compound; symmetry; functional; result
beta-lutetium borate; -; r2SCAN+rVV10; formation energy -3.37 eV/atom
Mn2F5; P2_1, monoclinic; r2SCAN+U; volume 12.4 Å³/atom